DFT results

SrCuIn3 (space group No. 107) | PBEsol | ΔHf -0.32 eV per atom
TiMnRhGe (space group No. 216) | MACE-MPA-0 (machine-learned potential) | atomic volume 13.7 Å³/atom
MgCd2Ir9 (space group No. 44) | PBEsol | longitudinal wave speed cL in a polycrystal 4.904 km s⁻¹ | isotropic aggregate VS 2.593 km s⁻¹ | elastic Debye temperature θD 352.1 K
LiPd2Si (space group No. 225) | HISS | mean density of states in a window of roughly ±0.2 eV centred on EF 0.312 states/eV per atom | mean Fermi speed 10.20 10⁵ m/s